| Compound | System | Theory | Remark | Hf-177 isotropic HFCC [MHz] | ¹⁷⁷Hf dipolar HFC A_dip (A∥ = A_iso + 2A_dip) [MHz] |
|---|---|---|---|---|---|
| baddeleyite-type HfO2 | In replacing Hf, charge 0, spin 1/2, about C1 symmetry, nucleus: Hf with 7 O at 2.03 to 2.27 Å, 4.68 Å from the atom with the most spin | HSE | a lower, rearranged state exists; the isotropic part lacks core polarization | 7.40 | 0.88 |